Calculated properties

Within PBEsol on r2SCAN geometries, copper substituting for nitrogen in ZrN [No. 225] (remark: not checked against measurements) is found to have a dissolution energy of Cu with bulk Cu and N₂ as reference states of 5.83 eV.

Within RPBE on rescaled r2SCAN geometries, sulfur trapped by the aluminum vacancy in Al₃Sc [No. 221] (S coordinated by 8 Al and 4 Sc, vacancy formation energy included, S referenced to S₂ gas and removed Al to elemental Al) (remark: not checked against measurements) is found to have a solution energy without ZPE correction of 0.24 eV and a dissolution energy with r2SCAN zero-point correction of 0.24 eV.

amorphous Al₂O₃ with one added Co atom (charge 0 e, most stable site in each amorphous cell, cell-averaged) was studied in r2SCAN+rVV10 on r2SCAN geometries (remark: not checked against measurements; a learned potential made the glass; the glass settled further in some cells), where its dissolution energy relative to bulk Co equals 3.05 eV and its solution energy (atomic Co reference) equals -1.84 eV.

Titanium in an interstitial position in TaSi₂ [No. 180] was studied in RPBE on r2SCAN geometries (remark: not checked against measurements), where its dissolution energy of Ti, referenced to bulk Ti equals 4.45 eV.

Tungsten substituting for aluminum in CuAl₂ [No. 140] was studied in r2SCAN (remark: not checked against measurements), where its W impurity formation energy, referenced to bulk W and bulk Al equals 1.25 eV.

amorphous Al₂O₃ with one added Ni atom (q = +1, midgap Fermi level, mean over the most stable site in each supercell) was studied in DD-PBE0 on r2SCAN geometries (remark: not checked against measurements; a learned potential made the glass; the glass settled further in some cells), where its solution energy (atomic Ni reference) equals -2.84 eV.

One Kr atom in Si₃N₄ (amorphous) (guest in the most stable position of one cell, its centre 2.64 Å from the nearest atom of the empty glass, nearest guest–host pair Kr–N at 2.82 Å) was studied in r2SCAN on r2SCAN+rVV10 geometries (remark: not checked against measurements; a learned potential made the glass), where its incorporation energy relative to the isolated gas species (negative if bound) equals 2.08 eV.

Within r2SCAN on r2SCAN+rVV10 geometries, one Ne atom in amorphous SiO2 (at one cell's lowest site, centred 2.82 Å from the nearest atom of the undisturbed glass, closest contact Ne to O 2.84 Å) (remark: not checked against measurements; a learned potential made the glass) is found to have an incorporation energy relative to the isolated gas species (negative if bound) of -0.04 eV.

Within optB86b-vdW on r2SCAN geometries, iron substituting for aluminum in TiAl₃ [No. 139] (lowest-energy inequivalent site, rich limits bounded by the elemental phases or spontaneous vacancy formation, competing compounds not considered) (remark: not checked against measurements) is found to have a Fe impurity formation energy in the Ti-rich limit, referenced to bulk Fe of 0.69 eV and a Fe impurity formation energy in the Al-rich limit, referenced to bulk Fe of 1.23 eV.

Within r2SCAN on r2SCAN+rVV10 geometries, one H2 molecule in Si₂N₂O (amorphous) (guest in the most stable position of one cell, its centre 2.46 Å from the nearest atom of the empty glass, nearest guest–host pair H–O at 2.21 Å) (remark: not checked against measurements; a learned potential made the glass) is found to have an incorporation energy relative to the isolated gas species (negative if bound) of 0.15 eV.

Within r2SCAN+rVV10 on r2SCAN geometries, an interstitial La atom in a-SiOₓ (x = 1.5) (q = +2, midgap Fermi level, mean over the most stable site in each supercell) (remark: not checked against measurements; the glass is a bond-switching model; the glass settled further in some cells) is found to have a dissolution energy relative to bulk La of 0.66 eV and a solution energy (atomic La reference) of -3.56 eV.

Within r2SCAN+rVV10 on rescaled r2SCAN geometries, oxygen trapped by the nitrogen vacancy in HfN [No. 225] (O coordinated by 6 Hf, vacancy formation energy included, O referenced to O₂ gas and removed N to elemental N) (remark: not checked against measurements) is found to have a solution energy without ZPE correction of -0.89 eV and a dissolution energy with r2SCAN zero-point correction of -0.88 eV.

Within r2SCAN+rVV10, one HF molecule in hydrogenated amorphous silicon carbide (SiC:H) with 42% H (modelled as Si40C44H60) (at one cell's lowest site, centred 2.22 Å from the nearest atom of the undisturbed glass, closest contact H to H 1.45 Å) (remark: not checked against measurements; the glass is a bond-switching model) is found to have an incorporation energy relative to the isolated gas species (negative if bound) of -0.37 eV and a zero-point vibrational energy (ZPVE) correction to the solution energy of 0.06 eV.

One NH3 molecule in OSG (SiCOH) with one methyl group per Si atom (modeled as Si₂₂C₂₂O₃₃H₆₆) (lowest-energy solute site in one amorphous cell, centred 2.28 Å from the nearest atom of the solute-free host, minimum solute–host separation r(H–H) = 2.31 Å) was studied in PBE0-D3(BJ) on r2SCAN+rVV10 geometries (remark: not checked against measurements; the glass is a bond-switching model), where its incorporation energy relative to the isolated gas species (negative if bound) equals -0.39 eV.

Within r2SCAN+rVV10, one Ar atom in hydrogenated amorphous silicon carbonitride (SiCN:H) with 21% H (modelled as Si46N32C26H28) (at one cell's lowest site, centred 2.35 Å from the nearest atom of the undisturbed glass, closest contact Ar to H 2.39 Å) (remark: not checked against measurements; the glass is a bond-switching model) is found to have an incorporation energy relative to the isolated gas species (negative if bound) of -0.25 eV and a zero-point vibrational energy (ZPVE) correction to the solution energy of 0.01 eV.

Within PBEsol on r2SCAN geometries, amorphous InGaZnO₄ with one added Sc atom (q = +3, midgap Fermi level, mean over the most stable site in each supercell) (remark: not checked against measurements; a learned potential made the glass) is found to have a dissolution energy relative to bulk Sc of -7.86 eV and a solution energy (atomic Sc reference) of -12.39 eV.

Within r2SCAN+rVV10 on r2SCAN geometries, amorphous HfSiO₄ with one added Al atom (q = +3, midgap Fermi level, mean over the most stable site in each supercell) (remark: not checked against measurements; a learned potential made the glass) is found to have a dissolution energy relative to bulk Al of -2.62 eV and a solution energy (atomic Al reference) of -6.36 eV.

Within PBEsol on rescaled r2SCAN geometries, iodine in an interstitial position in TiN [No. 225] (minimum-energy configuration, I_N plus kicked-out N, I coordination 6 Ti + 13 N, off-lattice host N, I2(g) as the I reservoir) (remark: not checked against measurements; the small cell strains the interstitial, raising its energy) is found to have a solution energy without ZPE correction of 14.22 eV and a dissolution energy with r2SCAN zero-point correction of 14.26 eV.

Within r2SCAN+rVV10 on rescaled r2SCAN geometries, phosphorus trapped by the ruthenium vacancy in RuAl [No. 221] (P with 7 Ru and 4 Al neighbors, one Al leaving its site to form the antisite Al_Ru, incl. vacancy formation, μ_P from P2(g), μ_Ru from pure Ru) (remark: not checked against measurements) is found to have a solution energy without ZPE correction of -1.38 eV and a dissolution energy with r2SCAN zero-point correction of -1.36 eV.

Ru on N's site in WN [Pm-3m] was studied in optB86b-vdW on r2SCAN geometries (remark: not checked against measurements), where its dissolution energy of Ru with bulk Ru and N₂ as reference states equals 2.91 eV.

Hydrogen in an interstitial position in Ti₂N [No. 136] (H absorbed from H₂ gas into its preferred site, coordinated to 4 Ti) was studied in r2SCAN+rVV10 on rescaled r2SCAN geometries (remark: not checked against measurements), where its solution energy without ZPE correction equals -0.52 eV and its dissolution energy with r2SCAN zero-point correction equals -0.46 eV.

Within RPBE on r2SCAN geometries, cobalt substituting for carbon in W₂C [No. 162] (lowest-energy inequivalent site, rich limits bounded by the elemental phases or spontaneous vacancy formation, competing compounds not considered) (remark: not checked against measurements) is found to have a Co impurity formation energy in the W-rich limit, referenced to bulk Co of 3.24 eV and a Co impurity formation energy in the C-rich limit, referenced to bulk Co of 3.34 eV.

Within r2SCAN, tin in an interstitial position in NiSi [No. 62] (remark: not checked against measurements; it pushes an atom of Ni off its site) is found to have a dissolution energy of Sn, referenced to bulk Sn of 4.33 eV.

Silicon in an interstitial position in TiC [No. 225] was studied in RPBE on r2SCAN geometries (remark: not checked against measurements), where its dissolution energy of Si, referenced to bulk Si equals 5.02 eV.